WPd$_5$Cu$_4$ (P4/mmm) | DFT-r2SCAN | interband ε$_2$ averaged over 800–2500 nm 48
HfNiAl$_3$ (Pnma) | DFT-r2SCAN | interband ε$_2$ averaged over 800–2500 nm 33
Y$_3$Ga$_4$Al$_2$ (C2/m) | DFT-r2SCAN | interband ε$_2$ averaged over 800–2500 nm 13
Mg$_2$CuAu$_8$ (Immm) | DFT-r2SCAN | interband ε$_2$ averaged over 800–2500 nm 50
Tb2Mg (I4/mmm) | DFT-r2SCAN | interband ε$_2$ averaged over 800–2500 nm 35
Ru2ZrAl (P4/mmm) | DFT-r2SCAN | interband ε$_2$ averaged over 800–2500 nm 14
TiRuAl (Cmcm) | DFT-r2SCAN | interband ε$_2$ averaged over 800–2500 nm 24
TiMnCu$_4$Al$_2$ (P4/mmm) | DFT-r2SCAN | interband ε$_2$ averaged over 800–2500 nm 25